Computed values

| Formula | Space group | System | Method | Result |
|---|---|---|---|---|
| Cs2Ta3Br9 | C2/m | - | GW (G0W0@HSE06) | calculated bandgap 2.88 eV |
| Sb2SiTe4 | R-3m | - | r2SCAN+rVV10 | net magnetization 0.00 μ_B/atom |
| CaYMn4Ge4 | P4/mmm | - | DFT-r2SCAN | shear modulus μ 50 GPa; E-modulus 122 GPa |
| Ni3Rh13 | Amm2 | (011) surface | DFT-r2SCAN | γ_surf 2.44 J/m2 |